Computed values

Q: What does RPBE on rescaled PBEsol geometries give for the [1-11] step on the (110) surface of Mo (space group Im-3m) (non-reconstructed, one atomic layer in height) (remark: the same calculation in r2SCAN+rVV10 missed its lab check)?
A: The isolated-step energy per unit length (extrapolated from terrace widths of 6.4 to 14.0 Å) is 141.6 meV/Å.

Q: What does LDA on rescaled PBEsol geometries give for the [001] step on the (110) surface of Cu (space group Fm-3m) (non-reconstructed, one atomic layer in height) (remark: the same calculation in r2SCAN+rVV10 missed its lab check)?
A: The isolated-step energy per unit length (extrapolated from terrace widths of 3.8 to 13.9 Å) is 48.2 meV/Å.

Task: estimate the DFT-PBEsol result for the step along [011] on the (100) surface of Ir (space group Fm-3m) (unreconstructed, one layer high) (remark: the same calculation in r2SCAN+rVV10 missed its lab check; not converged with the slab's thickness or the k-mesh).
Answer: isolated-step energy per unit length (extrapolated from terrace widths of 4.1 to 14.9 Å) 74.6 meV/Å

Task: estimate the RPBE on rescaled PBEsol geometries result for the B step (close-packed, with a triangular microfacet) on the (111) surface of Al (space group Fm-3m) (unreconstructed, one layer high) (remark: the same calculation in r2SCAN+rVV10 missed its lab check).
Answer: isolated-step energy per unit length (extrapolated from terrace widths of 5.7 to 15.6 Å) 77.0 meV/Å